First-principles data

formula & symmetry & theory & result \\
\hline
rhombohedral boron monoselenide & R3m & r2SCAN+rVV10 & B/G 1.32; longitudinal speed of sound 4.78 km s⁻¹; sound velocity v$_{T}$ (shear mode) 2.93 km s⁻¹; Debye sound velocity v$_{D}$ 3.24 km s⁻¹; Debye temp. 380 K; minimum phonon thermal conductivity 0.92 W/m-K \\
triclinic N$_{4}$H$_{14}$S$_{2}$O$_{8}$ & P$\bar{1}$ & r2SCAN+rVV10 shifted to the HSE06 gap & long-wavelength refractive index 1.57; ε$_{∞}$ 2.47; RI at 589 nm 1.58; long-wavelength birefringence 0.030; double refraction for 589 nm light 0.031; Abbe number 86 \\